First-principles data

With r²SCAN, we obtain for the Cd<sub>2</sub>SnGeN<sub>4</sub>(110) surface (space group Pmn2<sub>1</sub>, no. 31) a surface energy σ of 1.31 J/m^2.